{"formula": "zinc-blende GaN", "sg": "F-43m", "case": "+2.25% uniaxial deformation along [001]", "xc": "r²SCAN+D3(BJ)", "directional harmonic mean hole mass ⟨1/m_h*⟩⁻¹ [m_0]": 0.376, "strain energy [meV/atom]": 3.122, "applied uniaxial stress (σ > 0 for tension) [GPa]": 4.062, "observed": "unstrained GaN (hexagonal, P63mc): hole mass 0.8 m_e (300 K)"}
{"formula": "Sc5Al3N8", "sg": "R-3m", "xc": "PBEsol", "directional harmonic mean hole mass ⟨1/m_h*⟩⁻¹ [m_0]": 0.453}